{"compound": "FeCoPd", "space_group": "Imm2", "method": "EAM (force field)", "arithmetic mean of the Voigt and Reuss shear moduli [GPa]": 50.32, "aggregate Young's modulus Y (VRH) [GPa]": 137.6, "polycrystalline Poisson's ratio ν (Hill average)": 0.367, "longitudinal sound speed in the polycrystalline material [km s⁻¹]": 4.975, "polycrystalline transverse sound velocity [km s⁻¹]": 2.281, "Debye temperature ΘD from the average sound velocity [K]": 328.4}
{"compound": "ZrVSi₄", "space_group": "F222", "method": "PET-OMat-S (machine-learned potential)", "arithmetic mean of the Voigt and Reuss shear moduli [GPa]": 102.0, "aggregate Young's modulus Y (VRH) [GPa]": 247.3}
{"compound": "purple plague (AuAl2)", "space_group": "Fm-3m", "system": "on the lattice of AuGa2", "method": "PET-OMat-S (machine-learned potential)", "arithmetic mean of the Voigt and Reuss shear moduli [GPa]": 7.48, "aggregate Young's modulus Y (VRH) [GPa]": 21.71, "C11 [GPa]": 77.84, "C12 [GPa]": 73.45, "C44 [GPa]": 15.89, "polycrystalline Poisson's ratio ν (Hill average)": 0.452}
{"compound": "PbMoO2S", "space_group": "P4/mmm", "method": "MACE-MPA-0 (machine-learned potential)", "arithmetic mean of the Voigt and Reuss shear moduli [GPa]": 51.82, "aggregate Young's modulus Y (VRH) [GPa]": 133.5, "C11 [GPa]": 266.0, "C12 [GPa]": 165.5, "C13 [GPa]": 26.24, "C33 [GPa]": 119.5}